Computed values

Crystal; Symmetry; Case; Theory; Remark; Result; observed
orthorhombic ordered Mg₀.₅Zn₀.₅O; Cmmm; neutral missing zinc atom (v_{Zn}), 32-atom cell; DFT (PBE); -; "theoretical maximum gap around the Fermi energy 2.082 eV; theoretical E_LUMO − E_HOMO 0.000 eV"; Mg0.5Zn0.5O (alloy): band gap 4.5 eV (film, metastable solid solution)
monoclinic ordered Sn₀.₅Si₀.₅O₂; Pc; boron incorporated on the silicon sublattice (B_{Si}), 1 in 4; revTPSS; -; "total magnetization of the cell 1 μB; maximum atom-resolved spin moment 0.466 μB"; -
VReSeS₃; -; two-dimensional (2D) nanosheet; DFT (LDA); -; alloy formation energy referenced to the corresponding VReS₄ and VReSe₄ sheets 5.097 meV/atom; -
monoclinic Pt₃NiSi₄; P2₁/m; (010) surface, 7.1 Å film; r²SCAN+rVV10; doubtful: it includes the strain energy of another functional's geometry; E_surf 1.91 J/m²; -